Calculated properties

At the r2SCAN+rVV10 level, the reaction Si-CH3 + HCl → Si-Cl + CH4 of one molecule with one Si-CH3 bond in carbon-doped oxide (SiCOH) with one CH3 for every three Si (amorphous Si₃₀C₁₀O₅₅H₃₀ model) (at one 1.84 Å bond picked for a low transition state, with the attacked Si bonded to 3 O and 1 C, and the leaving C to 3 H and 1 Si at angles of 111°, 111° and 111° to the bond, at the transition state) (remark: the glass is a bond-switching model) shows a net Bader charge of the silicon atom under attack of 3.18 e, a Bader charge of the leaving carbon of -0.43 e, a partial charge (Bader) on the molecule's Cl of -0.71 e and a QTAIM charge of the transferred H atom of 0.08 e. At the r2SCAN+rVV10 level, the reaction Si-N + H2 → Si-H + H-N of one molecule with one Si-N bond in amorphous SiBCN (hydrogen content 8 at.%, cell composition Si₂₈B₂₄N₅₄C₈H₁₀) (at one 1.86 Å bond picked for a low transition state, with the attacked Si bonded to 3 N and 1 C, and the leaving N to 3 Si at angles of 107° and 119° to the bond, at the transition state) (remark: the glass is a bond-switching model) shows a net Bader charge of the silicon atom under attack of 2.87 e, a Bader charge of the leaving nitrogen of -2.10 e, a Bader charge q of the attacking H from the incoming molecule of -0.49 e and a QTAIM charge of the transferred H atom of 0.35 e. At the r2SCAN+rVV10 level, the reaction Si-N + NH3 → Si-NH2 + H-N of one molecule with one Si-N bond in a-Hf₂Si₂O₅N₂ (at one 1.78 Å bond picked for a low transition state, with the attacked Si bonded to 2 O and 2 N, and the leaving N to 1 Si and 3 Hf at angles of 98°, 112° and 136° to the bond, with the molecule beside it, before it reacts) (remark: a learned potential made the glass; other bonds change too) shows a net Bader charge of the silicon atom under attack of 3.15 e, a Bader charge of the leaving nitrogen of -1.99 e, a partial charge (Bader) on the molecule's N of -1.24 e and a QTAIM charge of the transferred H atom of 0.44 e. According to r2SCAN+rVV10, the reaction Si-N + H2S → Si-SH + H-N of one molecule with one Si-N bond in a-SiCN:H (39 at.% H, Si₃₆N₂₂C₂₈H₅₄) (at one 1.77 Å bond picked for a low transition state, with the attacked Si bonded to 2 N and 2 C, and the leaving N to 1 H and 2 Si at angles of 116° and 118° to the bond, before the molecule comes) (remark: the glass is a bond-switching model) has a net Bader charge of the silicon atom under attack of 2.87 e and a Bader charge of the leaving nitrogen of -1.93 e. At the r2SCAN+rVV10 level, the reaction Si-O + H2 → Si-H + H-O of one molecule with one Si-O bond in phosphosilicate glass (P/Si molar ratio 0.125, simulated as Si₃₂P₄O₇₄) (at one 1.63 Å bond picked for a low product, with the attacked Si bonded to 4 O, and the leaving O to 2 Si at an angle of 156° to the bond, at the transition state) (remark: the glass is a bond-switching model) shows a net Bader charge of the silicon atom under attack of 3.21 e, a Bader charge of the leaving oxygen of -1.52 e, a Bader charge q of the attacking H from the incoming molecule of -0.54 e and a QTAIM charge of the transferred H atom of 0.48 e. At the r2SCAN+rVV10 level, the reaction Si-O + H2O → Si-OH + H-O of one molecule with one Si-O bond in Si₄₄O₆₆ model of amorphous SiOₓ with x = 1.5 (at one 1.64 Å bond picked for a low transition state, with the attacked Si bonded to 3 O and 1 Si, and the leaving O to 2 Si at an angle of 141° to the bond, in the product) (remark: the glass is a bond-switching model) shows a net Bader charge of the silicon atom under attack of 2.38 e, a Bader charge of the leaving oxygen of -1.49 e, a partial charge (Bader) on the molecule's O of -1.47 e and a QTAIM charge of the transferred H atom of 0.67 e. According to r2SCAN+rVV10, the reaction Si-CH3 + H2 → Si-H + CH4 of one molecule with one Si-CH3 bond in organosilicate glass (SiCOH) with two methyl groups to three Si (modelled as Si27C18O45H54) (at one 1.83 Å bond picked as typical, with the attacked Si bonded to 3 O and 1 C, and the leaving C to 3 H and 1 Si at angles of 109°, 111° and 112° to the bond, in the product) (remark: the glass is a bond-switching model) has a net Bader charge of the silicon atom under attack of 3.14 e and a Bader charge q of the attacking H from the incoming molecule of -0.67 e. According to r2SCAN+rVV10, the reaction Si-O + HCl → Si-Cl + H-O of one molecule with one Si-O bond in organosilicate glass (SiCOH) with one methyl group to each Si (modelled as Si22C22O33H66) (at one 1.63 Å bond picked as typical, with the attacked Si bonded to 3 O and 1 C, and the leaving O to 2 Si at an angle of 133° to the bond, in the product) (remark: the glass is a bond-switching model) has a net Bader charge of the silicon atom under attack of 3.07 e, a Bader charge of the leaving oxygen of -1.47 e, a partial charge (Bader) on the molecule's Cl of -0.77 e and a QTAIM charge of the transferred H atom of 0.64 e.